First-principles data

* PtCuF4 (platinum copper fluoride) (Immm, No. 71), [100] axis strained uniaxially by -1.5%: r²SCAN longest distance from Pt to its first shell of neighbours 1.988 Å, mean transverse strain 0.330 %
* intermetallic PtFe4Ni3 (C2, No. 5), [100] axis strained uniaxially by +4.5%: GGA-PBEsol longest distance from Pt to its first shell of neighbours 2.648 Å, mean transverse strain -1.431 %
* intermetallic NiPt (P2/m, No. 10), [001] axis strained uniaxially by +1%: GGA-PBEsol longest distance from Pt to its first shell of neighbours 2.771 Å, mean transverse strain -0.296 %
* intermetallic Co4Ni5Pt (Amm2, No. 38): GGA-PBEsol longest distance from Pt to its first shell of neighbours 2.574 Å
* W2Pt4Ni3 (C2/m), -1.2% uniaxial strain along [100]: r²SCAN longest distance from Pt to its first shell of neighbours 2.772 Å, mean transverse strain 0.417 %
* NbPt2S4Se2 (C2/m, No. 12), 6 GPa: r2SCAN+D3(BJ) longest distance from Pt to its first shell of neighbours 2.525 Å, change in volume -10.19 %
* B19 MoPt, -1.5% equibiaxial strain in (001): r²SCAN longest distance from Pt to its first shell of neighbours 2.848 Å, strain normal to the (001) plane 1.086 %
* intermetallic Ru3Pt2Ag (Cm, No. 8), +1% equibiaxial strain in (001): r²SCAN longest distance from Pt to its first shell of neighbours 2.871 Å, strain normal to the (001) plane -0.720 %